PET-OMAD-S (machine-learned potential) predicts that ZrGaCd2 [I4/mmm] has a formation energy of -0.2 eV atom⁻¹.

SevenNet-l3i5 (machine-learned potential) gives Ta2ZnAl [I4/mmm] a second-order elastic constant C44 of 65.78 GPa and a Poisson's ratio from the Hill-averaged bulk and shear moduli of 0.402.

PBEsol predicts that TiPdIrAu [I-4m2] has a B0 of 231 GPa.

PBEsol gives ordered InBr0.75Cl0.25 [Cm] an average bond length from Cl to its 5 closest atoms of 3.126 Å and an average bond length from Br to its 5 closest atoms of 3.156 Å.

PBEsol predicts that ZrZn2Ga [Fm-3m] (remark: doubtful: the cell is unstable against strain in DFT) has a second-order elastic constant C11 of 69.14 GPa, a second-order elastic constant C12 of 113.5 GPa and a second-order elastic constant C44 of 8.30 GPa.

HSE06 predicts that Ga3AlPBiAs2 [Pm] (remark: doubtful: it includes the strain energy of another functional's geometry) has an E_mix (ref. Ga3AlPAs3 and Ga3AlPBi3, both Pmm2) of 35.35 meV atom⁻¹.

HSE06 gives V2In3 [C2/m] (remark: without LO-TO splitting) a highest Γ-point phonon frequency of 335 cm-1.

PET-OMat-S (machine-learned potential) predicts that ZrAuAl [F-43m] ((001) biaxial strain, ε = +2%) has a strain energy Es of 8.437 meV atom⁻¹ and an avg. in-plane stress (+ = tension) of 3.158 GPa.

HSE06 predicts that InGa2As3 [P63mc] has a computed minimum direct band gap of 0.656 eV.

MACE-MPA-0+D3(BJ) (machine-learned potential) gives ZnCd5Te6 [R3] a cell volume per atom of 34 A^3/atom.

PBEsol gives Ti4NbCo3 [P4/mmm] a formation energy of -0.3 eV atom⁻¹.

SevenNet-l3i5 (machine-learned potential) predicts that ordered Cs0.5Rb1.5Se [P-4m2] has a B0 of 13 GPa.

PET-OMAD-S (machine-learned potential) predicts that NiTi martensite (ε = +2% along [100], all other strain components zero) has a softest optical mode frequency at q = 0 (negative if unstable) of 122.1 cm-1.

BEEF-vdW gives Pb2Sn2SSe3 [Pmm2] (uniaxial strain ∥ [010]: -0.75%) a computed band gap of 0.2 eV.

r2SCAN predicts that Zn3In2O6 [R3m] has a cell volume per atom of 13 A^3/atom.

PET-OMAD-S (machine-learned potential) gives InAl2P3 [P3m1] (at a pressure of 1 GPa) a cell volume per atom of 22 A^3/atom.

PET-MAD-S 1.6 (machine-learned potential) predicts that Lu2TaNbSe8 [P2] has a cell volume per atom of 24 A^3/atom.

DD-r2SCANH gives BiSbS2F2 [Pmn21] a computed band gap of 2.6 eV.

evGW0@r2SCAN predicts that In3AlP2Sb2 [Pmm2] has a computed band gap of 0.8 eV.

PET-MAD-S 1.6+D3(BJ) (machine-learned potential) gives Ga3BAs4 [P-4m2] (in the unit cell of Ga3BP4) a softest optical mode frequency at q = 0 (negative if unstable) of 63.05 cm-1.

rVV10 gives ZrSnSe3Te [P3m1] (remark: without LO-TO splitting) a highest Γ-point phonon frequency of 227 cm-1.

PBEsol predicts that ordered PbS0.8Te0.2 [R-3m] has a computed minimum direct band gap of 0.303 eV.

r2SCAN predicts that TiMoPtNi [Pmmm] (in the unit cell of VMoPtNi) has an average DOS within approximately ±0.2 eV of the Fermi level of 0.647 states/eV per atom, an average Fermi velocity of 4.276 10⁵ m/s, a largest local spin magnetic moment μ_spin of 0.067 Bohr magnetons, a polarization-averaged intraband plasma energy of 5.500 eV and a (ρλ)_avg over directions of 9.169 10⁻¹⁶ Ω m².

HISS gives TiRu2RhAl2 [P2/m] an average DOS within approximately ±0.4 eV of the Fermi level of 0.234 states/eV per atom.

PET-OMat-S (machine-learned potential) gives Y2Co2In [Immm] (in the unit cell of Y2Ir2In) a softest optical mode frequency at q = 0 (negative if unstable) of 99.33 cm-1.

r2SCAN gives BaMgGa3 [F222] a cell volume per atom of 24 A^3/atom.

LDA gives chalcopyrite CuGaTe2 [I-42d] a cell volume per atom of 26 A^3/atom.

r2SCAN0 predicts that KAg2VO4 [I-42m] has a cell volume per atom of 15 A^3/atom.

r2SCAN predicts that V2In [I4/mmm] has a cell volume per atom of 16 A^3/atom.

rMS-RPBEl gives CaMg2Pt3 [P4/mmm] a formation energy of -0.7 eV atom⁻¹.

PBEsol predicts that Ga2Al2PAs3 [Fmm2] has a computed minimum direct band gap of 1.238 eV.

PBEsol predicts that Rb3YBr6 [R-3] has a softest optical mode frequency at q = 0 (negative if unstable) of 35.94 cm-1, a relative permittivity εr (electronic contribution, averaged over directions) of 2.772, a long-wavelength index of refraction (isotropic average) of 1.665 and an optical birefringence (extraordinary minus ordinary) of 0.019.